Relaxed structures from a DFT study of the aqueous cleavage of the Si-O bond of Si(OH)2F-OSi(OH)3 (a cluster model of SiO2) by HF; no further explicit waters

They can include metastable forms and fragments. Learned potentials proposed many of the starting structures.

The reactants' complex (2 F, 6 H, 6 O and 2 Si atoms, singlet), relaxed in B3LYP-D4 in a continuum of water:
16
pbc="F F F"
O -1.568 -0.225 -1.16
Si -0.252 0.781 -1.186
O 0.482 0.801 -2.631
O -0.657 2.334 -0.952
O 0.688 0.181 -0.019
Si 1.251 -0.435 1.359
O 0.164 -1.349 2.124
O 1.738 0.684 2.423
F 2.52 -1.327 0.937
F -1.866 -2.102 0.433
H -1.794 -1.373 -0.225
H 0.822 -0.023 -3.014
H -1.119 2.598 -0.142
H -0.581 -1.736 1.617
H 2.479 1.273 2.212
H -2.306 -0.083 -1.776

The products' complex (2 F, 6 H, 6 O and 2 Si atoms, singlet), relaxed in B3LYP-D4 in a continuum of water:
16
pbc="F F F"
O -2.22 0.311 2.116
Si -1.583 0.452 0.626
O -1.076 -0.969 -0.022
O -2.795 1.141 -0.21
O -0.18 1.305 0.601
Si 2.434 -0.69 -0.975
O 1.86 0.807 -1.076
O 1.482 -1.756 -0.243
F 2.806 -1.162 -2.459
F 3.85 -0.72 -0.229
H -1.698 -0.101 2.821
H -1.72 -1.666 -0.224
H -2.672 1.344 -1.15
H 1.128 1.08 -0.465
H -0.134 2.17 1.038
H 0.517 -1.548 -0.148

An intermediate (2 F, 6 H, 6 O and 2 Si atoms, singlet), relaxed in B3LYP-D4 in a continuum of water:
16
pbc="F F F"
O -0.119 -0.82 -2.637
Si 0.293 -1.13 -1.093
O -0.971 -1.654 -0.181
O 1.478 -2.232 -1.256
O 0.789 0.187 -0.293
Si 0.536 1.413 0.754
O -0.648 0.126 1.777
O -0.814 2.348 0.702
F 1.409 1.39 2.116
F 1.55 2.491 0.001
H -0.844 -0.205 -2.822
H -1.464 -2.46 -0.397
H 1.902 -2.597 -0.465
H -1.026 -0.603 1.225
H -0.689 3.22 0.296
H -1.382 0.526 2.272

An intermediate (2 F, 6 H, 6 O and 2 Si atoms, singlet), relaxed in B3LYP-D4 in a continuum of water:
16
pbc="F F F"
O 2.525 1.387 1.016
Si 1.557 0.228 0.425
O 1.571 -1.048 1.431
O 2.119 -0.03 -1.076
O -0.016 0.841 0.363
Si -1.65 -0.165 -0.257
O -0.504 -1.304 -0.576
O -1.898 1.161 -1.19
F -2.141 -0.046 1.28
F -2.961 -1.046 -0.759
H 2.494 1.613 1.957
H 0.964 -1.778 1.228
H 1.594 -0.61 -1.65
H -0.81 -2.158 -0.917
H -2.711 1.147 -1.718
H -0.133 1.804 0.443
